Simulation summary

Task: estimate the HSE03+SOC result for NbW2 (space group Cmme, No. 67).
Answer: mean density of states in a window of roughly ±0.2 eV centred on EF 0.421 states/eV per atom

Task: estimate the PBEsol result for InGa5P3As3 (space group P3m1) (remark: doubtful: the gap is so narrow that the bands may be inverted).
Answer: electron band mass 0.05 m₀

Task: estimate the r²SCAN result for Sc2S3 (space group C2/m, No. 12) (uniaxial strain ε = -1.5% along [010]).
Answer: maximum first-shell bond length around scandium 2.718 Å and average lateral strain 0.365 %

Task: estimate the r²SCAN result for BaMg2Cu2 (space group I4/mmm, No. 139).
Answer: lowest q = 0 optical phonon frequency ν_opt (minus sign if imaginary) 93.50 cm^-1

Task: estimate the HSE06 result for RbNa2H3 (space group Immm).
Answer: lattice constant a 3.883 Å, unit-cell edge length b 4.762 Å, unit cell dimension c 11.99 Å, density ρ 2.013 g cm⁻³, average nearest-neighbor distance 2.420 Å and smallest first-neighbour distance of sodium 2.267 Å

Task: estimate the N12 result for ZrNi2Hg3 (space group P6/mmm, No. 191).
Answer: calculated bandgap 0.00 eV

Q: What does r²SCAN give for VRuTaO6 (space group P4_2nm, No. 102) (remark: doubtful)?
A: The magnetization M is 0.00 μ_B/atom.

Q: What does HISS give for CaGa2Se4 (space group P-42m) (remark: doubtful)?
A: The hole eff. mass (directional harmonic avg.) is 1.027 m₀.

Task: estimate the PBEsol+D3(BJ) result for ordered Cd0.25Zn0.75S (space group P-43m, No. 215).
Answer: volume 20.0 Å^3/atom

Task: estimate the PET-OMAD-S (machine-learned potential) result for Zn4LaCd (space group P4/mmm).
Answer: lowest q = 0 optical phonon frequency ν_opt (minus sign if imaginary) 58.78 cm^-1

Task: estimate the SevenNet-0 (machine-learned potential) result for Ga5Al2As4Sb3 (space group R3m, No. 160) (biaxial ε∥ = -0.5%, (10-10) plane).
Answer: lowest q = 0 optical phonon frequency ν_opt (minus sign if imaginary) 22.12 cm^-1

Task: estimate the PBEsol+D3(BJ) result for KAg2AlF6 (space group Fm-3m, No. 225).
Answer: calculated bandgap 2.24 eV

Q: What does HSE06 give for Cd3Zn4Se7 (space group R3m) (+2% biaxial strain in the (0001) plane, other dimensions held)?
A: The average nearest-neighbor distance is 2.540 Å, the smallest first-neighbour distance of cadmium is 2.641 Å and the maximum first-shell bond length around cadmium is 2.675 Å.

Q: What does r2SCAN+D3(BJ)-ATM give for Sr5MgO6 (space group C2/m)?
A: The lowest q = 0 optical phonon frequency ν_opt (minus sign if imaginary) is -74.05 cm^-1, the mean electronic dielectric constant ε∞ is 3.535 and the static refractive index n(0) averaged over directions is 1.880.

Q: What does GW (G0W0 from r2SCAN) give for B4N3P (space group Cm, No. 8)?
A: The calculated bandgap is 2.00 eV.

Task: estimate the PBEsol result for Ni3PtAl4 (space group Pmmm, No. 47) (keeping the Ru3PtAl4 lattice).
Answer: lowest q = 0 optical phonon frequency ν_opt (minus sign if imaginary) 41.40 cm^-1

Task: estimate the DSH result for HgZn4SeTe4 (space group Cm, No. 8) (biaxial ε∥ = -0.75%, (001) plane).
Answer: calculated lowest direct bandgap 1.620 eV

Task: estimate the HSE06 result for BaAu (space group R-3m, No. 166) (remark: doubtful).
Answer: lowest q = 0 optical phonon frequency ν_opt (minus sign if imaginary) 44.87 cm^-1

Task: estimate the B3LYP result for CuMn2InS4 (space group I-42m, No. 121) (keeping the CuMn2InSe4 lattice).
Answer: lowest q = 0 optical phonon frequency ν_opt (minus sign if imaginary) 12.97 cm^-1

Task: estimate the WC result for Tl2PdCl3Br (space group Amm2, No. 38).
Answer: hole eff. mass (directional harmonic avg.) 0.567 m₀

Task: estimate the PBEsol result for In2Ga5Sb7 (space group R3m, No. 160).
Answer: lowest q = 0 optical phonon frequency ν_opt (minus sign if imaginary) 23.04 cm^-1, direction-averaged lattice contribution to the thermal conductivity at 300 K 10.27 W/(m·K), lattice contribution to the thermal conductivity normal to the c axis at 300 K 11.36 W/(m·K), c-axis lattice thermal conductivity at 300 K 8.095 W/(m·K) and orientation-averaged phonon thermal conductivity at 300 K for isotopically pure material 10.39 W/(m·K)

Task: estimate the OFR2 result for Ta2Nb2Pt (space group Cm, No. 8).
Answer: volume 17.1 Å^3/atom

Q: What does r2SCAN+rVV10 give for ScTiFe2Re2 (space group Imm2, No. 44) (remark: doubtful: the cell and its end members may not have kept one structure)?
A: The alloy formation enthalpy from the F-43m parent compounds ScTiFe4 and ScTiRe4 is 47.01 meV atom⁻¹.

Q: What does HSE06 give for Ga3C (space group R-3m, No. 166)?
A: The mean density of states in a window of roughly ±0.2 eV centred on EF is 0.259 states/eV per atom and the average Fermi velocity is 9.308 10⁵ m/s.